formula, symmetry, case, functional, isomer shift against CaSnO3 or SnO2 (Sn) [mm/s], quadrupole splitting (Sn) [mm/s], field gradient Vzz (Sn) [×10²¹ V/m²], field gradient's asymmetry (Sn)
Li2SnN2, P-3m1, 119Sn Mössbauer effect, r2SCAN, 0.67, -0.11, 1.34, 0.00
Y2CuSn, Amm2, 119Sn Mössbauer effect, r2SCAN, 1.73, 0.42, -5.00, 0.37
Sc3CoGa3Sn2, P-62m, 119Sn Mössbauer effect, r2SCAN, 1.78, 1.16, -13.9, 0.00
CaAg2SnSe4, I222, 119Sn Mössbauer spectrum, r2SCAN+rVV10, 1.60, 0.09, -1.09, 0.06